Calculated properties

chalcopyrite cadmium silicon arsenide, temperature: 300 by Boltzmann equation in PET-MAD, on a structure that the potential relaxed and DFT didn't -> coherence fraction κC/κL at 300 K (MLIP, BTE) 1.38 %, fractional four-phonon scattering rate Γ4/Γ_tot of heat-carrying phonons at 300 K from the Boltzmann transport equation (BTE) using an ML interatomic potential 12.2 %, Λ at κ_cum/κL = 0.5 (MLP-based phonon BTE, 300 K) 243.1 nm, MLIP lattice thermal conductivity in the a direction at 300 K from the phonon BTE 8.84 W/mK, MLIP-based phonon thermal conductivity in the b direction at 300 K from Boltzmann transport theory 8.84 W/mK, κL along c at 300 K (MLIP-BTE) 8.29 W/mK
ZrCo₃Si₂ (space group C2/m, No. 12) by r2SCAN+rVV10, from the optical spectrum -> intraband plasma frequency 1.39 eV
Mg₂ZnP₂ (space group P3m1, No. 156) by r²SCAN -> ΔEf -0.64 eV atom⁻¹
BaZnBiAs (space group I4/mmm, No. 139) by Meep, on r2SCAN+rVV10 -> wire-grid polarisation extinction ratio for 193 nm light 12.0 dB, wire-grid polarizer transmittance at 193 nm 27 %
Zr₃WN₆ (space group Cmc2₁, No. 36), temperature: 300, mass of: Zr, mass: 47.9 by Boltzmann equation in r2SCAN, with Zr's mass set to 47.9 -> relative coherence contribution to the lattice thermal conductivity at 300 K (BTE, r2SCAN, one element's mass changed) 7.00 %, 4-phonon to total scattering rate ratio τ_4ph⁻¹/τ_tot⁻¹ for heat-carrying modes with one element's mass rescaled (phonon BTE, r2SCAN, 300 K) 3.0 %, phonon MFP at 50% κL accumulation at 300 K from the r2SCAN BTE with the atomic mass of one element modified 40.5 nm, κph,a (300 K, r2SCAN BTE, modified mass for one atomic species) 7.26 W/mK, b-direction κph at 300 K from the Peierls–Boltzmann equation at the r²SCAN level, with one element assigned a different atomic mass 4.54 W/mK, κL along c at 300 K (r2SCAN BTE, mass of one atomic species changed) 8.39 W/mK
cobalt orthosilicate(121) surface (space group Pnma, No. 62) by r²SCAN -> γ_surf 1.22 J/m2
3R-silver aluminate by HSE06 -> calculated smallest direct gap 4.16 eV
AcIr₂In₂(112) surface (space group I4/mmm, No. 139) by r2SCAN+rVV10 -> γ_surf 1.24 J/m2
InB₃O₆ (space group Pca2₁, No. 29) by r²SCAN -> volumetric mass density 4.84 g/cm3, formation energy with respect to competing phases 105 meV per atom, E_coh per atom 6.11 eV atom⁻¹
Ti4NbGe3 (space group P-31m) by r²SCAN -> volumetric mass density 6.37 g/cm3, formation energy with respect to competing phases 12 meV per atom, E_coh per atom 5.31 eV atom⁻¹, density of states at the Fermi level 0.62 per eV per atom
ordered Ba₀.₅Sr₀.₅Fe₂O₄ (space group P3̄1m, No. 162) by r2SCAN+U -> calculated smallest direct gap 3.66 eV
vanadium dioxide(B) by r2SCANh -> ΔEf -2.70 eV atom⁻¹; vs experiment: V2O4 (P21/c): formation enthalpy = -342 kcal/mol (298 K)
Mg₂CdS₃ (space group Cmc2₁, No. 36) by HSE06 -> calculated smallest direct gap 3.74 eV
Al₂TeS₂ (space group I4₁md, No. 109) by r2SCAN+rVV10 -> volumetric mass density 3.24 g/cm3, formation energy with respect to competing phases -8 meV per atom, E_coh per atom 4.25 eV atom⁻¹
SrSi₄O₉ (space group P321, No. 150) by HSE06 -> calculated band gap Eg 6.63 eV
Hf₂Bi (space group C2/m, No. 12) by r2SCAN+rVV10 -> bulk elastic modulus 107 GPa